Simulation summary

* Si(110)/SiO₂ system, Si dangling bond (backed by three Si, a centre of the Pb family) near the interface, 0.9 Å into the Si from interface 1, total charge 0, reaction: Si• + NH3 → Si-NH2 + H: LC-ωPBE (remark: one path at one site in one model; the bonds that change differ from those named; the released atom ends up bonded, not free; the products have a lower arrangement; not checked against measurements) reverse barrier 0.53 eV
* amorphous SiO2 with 4.1 OH per nm², etch step (*O)SiF3 + HF(g) + MeOH(g) → *OH + CH3OH(g) + SiF4(g) (HF breaking the last Si-O back bond, with MeOH as the proton's relay; once the site has reacted with 2 HF), at the Si that starts bonded to F at 1.56, F at 1.57, F at 1.57 and O at 1.60 Å, whose 1.60 Å bond breaks, 1.45 nm² cell: RPBE//r2SCAN+rVV10 (remark: r2SCAN+rVV10 missed its lab check on barriers; a higher saddle may lie on the way; a lower path may exist; one patch of a glass that a learned potential made; one site of one small amorphous model; the saddle covers only a later part of the step; the saddle covers only part of the step; the surface is metastable, as it has a lower form) reverse barrier (from an intermediate) 0.49 eV
* otherwise pristine GaAs(001)-(2×4)β2, reaction C2H5* → H* + C2H4(g) (β-hydride elimination; the group's β H atom goes to a surface Ga atom that is bonded to its site) at the two atoms of one dimer (As-C2H5 and bare As), dimer of the uppermost layer, lateral cell area of 2.55 nm²: RPBE//r2SCAN+rVV10 (remark: not checked against measurements; the saddle covers only part of the step) reverse barrier (largest rise from a minimum to a saddle) 0.59 eV
* β-Si₃N₄(0001) with a mixed termination of 6.0 NH₂ nm⁻² and 6.0 NH nm⁻², etch step (*N)2(*NH)Si(OH) + HCOOH(g) → (*N)(*NH)Si(OCHO)(OH) + *NH (HCOOH breaking the Si-N back bond (to *N)), 1.50 nm² supercell: HSE06-D3(BJ)//r2SCAN+rVV10 with a CCSD(T) cluster correction (remark: r2SCAN+rVV10 missed its lab check on barriers; a higher saddle may lie on the way) reverse barrier 0.21 eV